| Formula | Space group | Method | Result |
|---|---|---|---|
| CaIr2As2 | P3221 | r²SCAN | density 9.58 g/cm³; cohesive energy 5.09 eV/atom |
| GdCr₂GeSi | I4mm, tetragonal | r²SCAN | formation energy -0.5 eV/atom |